DFT results

Formula & Symmetry & Case & Theory & Result & observed \\
\hline
VIn15 & Immm & close pair & r2SCAN meta-GGA & shortest distance between the two V atoms 3.562 Å & - \\
(110) MoSc₃N₄ surface & P2/c, #13 & 7.9 Å film & HSE06 hybrid DFT & calculated smallest direct gap 0.683 eV & - \\
(100) Pd₂Co surface & C2/m, #12 & 14.5 Å film & r2SCAN meta-GGA & density of states within about 0.2 eV of the Fermi level 0.751 states/eV per atom; spin polarisation near the Fermi level -67.65 %; largest spin moment on one atom 2.274 μB & - \\
AlPt₃ & I4/mcm, #140 & Si_Al, 1 in 8 & optB88-vdW & density of states within about 0.4 eV of the Fermi level 0.489 states/eV per atom & - \\
CoCu3Al6 & P3m1 & (11-20) surface, 4.1 Å film & HISS & work function 4.61 eV & - \\
(100) Pd₂PtCo₃ surface & C2/m, #12 & 5.5 Å film & r2SCAN meta-GGA & density of states within about 0.2 eV of the Fermi level 0.855 states/eV per atom; spin polarisation near the Fermi level -65.31 %; largest spin moment on one atom 2.202 μB & - \\
NiMnCu₄Ge₂S₈ & Amm2, #38 & - & DFT (PBEsol) & volume 17.8 Å³ per atom & - \\
Pb4SnSe4Te & R-3m & - & DFT (PBEsol) & shear modulus (Hill average) 29.16 GPa; Young's modulus (Hill average) 73.64 GPa; elastic constant C11 89.11 GPa; elastic constant C12 25.58 GPa; elastic constant C13 40.83 GPa; elastic constant C33 73.17 GPa & - \\
Rb2VF2Br4 & I4/mmm & (101) surface, 11.6 Å film & DFT (PBEsol) & electron affinity 5.19 eV & - \\
(100) ScGeTe surface & P4/nmm, #129 & 5.7 Å film & r2SCAN meta-GGA & work function 4.37 eV & - \\
SiO2 & P6222 & - & MACE-MPA-0 (machine-learned potential) & formation energy -2.97 eV per atom & SiO2 (phase not stated): formation enthalpy = -3.147 eV/atom (298 K, crystalline) \\
(101̄1) Ga₃Pt₃Mg surface & R3̄, #148 & 11.0 Å film & DFT (PBEsol) & density of states within about 0.2 eV of the Fermi level 0.328 states/eV per atom & - \\